Simulation summary

| Compound | Space group | Case | Method | Remark | Result |
|---|---|---|---|---|---|
| BAl6P2As5 | Imm2 | +0.5% biaxial strain in the (001) plane | PET-MAD-S 1.6+D3(BJ) (machine-learned potential) | - | volume 20.7 Å³/atom |
| L10-ordered AuFe | - | - | GAM | - | computed band gap 0.00 eV |
| gamma′-AlNi₃ | #221 | biaxially strained by +2% in the (001) plane | DFT (PBEsol) | - | volume 11.0 Å³/atom |
| Co₈W₂TiTa | #156 | - | PET-OMat-S (machine-learned potential) | - | elastic constant C44 73.19 GPa; Poisson's ratio (Hill average) 0.301; longitudinal speed of sound in a polycrystal 5.389 km/s; transverse speed of sound in a polycrystal 2.874 km/s; elastic Debye temperature 415.3 K |
| Ag6GeSO8 | I41/amd | +4.5% shear strain between [100] and [001] | MACE-MPA-0 (machine-learned potential) | - | energy relative to the unstrained cell 2.233 meV/atom; shear stress 1.072 GPa |
| CdPd₂Sc | #225 | - | HSE06 hybrid DFT | - | density of states within about 0.2 eV of the Fermi level 0.425 states/eV per atom; mean Fermi velocity 8.451 10⁵ m/s |
| GeSi7 | P-4m2 | - | PBE0@PBE | - | computed smallest direct gap 1.830 eV |
| ReCaF₆ | #148 | -1.6% uniaxial deformation along [0001] | DFT (PBEsol) | doubtful: the cell may not be fully relaxed | onset of strong absorption (10 per μm) 5.683 eV; reflectance at 589 nm 4.104 %; refractive index at 589 nm 1.508; refractive index at 193 nm 1.563; extinction coefficient at 193 nm 0.914 |
| C₄H₈N₁₀O₈ | #2 | pressurized to 4.5 GPa | rVV10 | - | hole mass (harmonic mean over directions) 2.816 m_e |
| Ga₃NiCo₂ | #123 | biaxially strained by -1% in the (001) plane | r2SCAN meta-GGA | - | density of states within about 0.2 eV of the Fermi level 0.407 states/eV per atom; energy relative to the unstrained cell 0.444 meV/atom; mean in-plane stress, positive in tension -0.980 GPa |
| AgBGeSe₄ | #82 | - | HSE06 hybrid DFT | - | volume 23.4 Å³/atom |
| VSeSN3Cl2 | P-1 | - | r2SCAN+rVV10 | - | formation energy -0.37 eV/atom |
| SrGeSb₂O₈ | #12 | - | r2SCAN meta-GGA | - | shear modulus (Hill average) 35.59 GPa; Young's modulus (Hill average) 88.44 GPa; Poisson's ratio (Hill average) 0.242; longitudinal speed of sound in a polycrystal 4.506 km/s; transverse speed of sound in a polycrystal 2.627 km/s |
| Zn₃Hg₃Se₄Te₂ | #156 | biaxially strained by +3% in the (0001) plane | DFT (PBEsol) | - | energy relative to the unstrained cell 12.25 meV/atom; mean in-plane stress, positive in tension 2.484 GPa |
| InS | #58 | -1.5% uniaxial deformation along [100] | DFT (PBEsol) | doubtful: it relaxed to a cell whose proportions differ from the given one's by over 8% | hole mass (harmonic mean over directions) 0.296 m_e; energy relative to the unstrained cell 0.348 meV/atom; uniaxial stress, positive in tension -0.234 GPa |
| AlCdAuTe₃ | #8 | - | vdW-DF-cx | - | volume 32.1 Å³/atom |